Computed values

crystal & symmetry & theory & remark & result \\
\hline
Pr2NiGa12 & P4/nbm, tetragonal & r2SCAN & 4f moments left out & net spin moment 0.0 μB per atom \\
Tl2ZnSnSe4 & I-42m & HSE06 & - & computed E_g (direct) 1.12 eV; computed electronic band gap E_g with SOC included 0.92 eV; theoretical density 6.72 g/cm3; decomposition energy (negative if stable) 10 meV atom⁻¹ \\
cadmium silicon phosphide chalcopyrite & - & r2SCAN & - & cell volume per atom 21 Å³/atom \\
Ag2MgGeTe4 & I-42m, tetragonal & the study of doping limits (r²SCAN, against HSE06's band edges) & - & depth of the n-type pinning level below the bottom of the conduction band 0.366 eV; p-type doping limit above the VBM 0.00 eV \\